DFT results

transition-state theory on r2SCAN+rVV10 (no better than guessing on published processes) gives the initial uptake of tricarbonyl(trimethylenemethane)ruthenium after the inhibitor 2,2,6,6-tetramethyl-3,5-heptanedione (enol) (100 Pa; a layer with a one-molecule gap in each cell wherever it stays) on bare Ru(0001) vs. methylated a-SiO2 as a SiOCH model (2.8 nm⁻² Si-CH3, 1.4 nm⁻² OH) (P_prec = 10 Pa) (remark: this method missed its lab check on sticking probabilities; first steps on ideal surfaces, not a film's selectivity; one patch of a glass that a learned potential made; the slab may have a lower form; this approach missed its lab check on selectivity; uptake on Ru(0001) is rough; uptake on SiOCH may be too low) a log10(R_Ru(0001)/R_SiOCH) for uptake at 150 °C of 11.0.